First-principles data

GGA-PBEsol run on K₂TaNbO₆ (Fm-3m, No. 225) (remark: doubtful: it includes the strain energy of another functional's geometry) finished: ΔH_mix relative to KTaO₃ (Pm-3m) and KNbO₃ (Pm-3m) = 0.448 meV atom⁻¹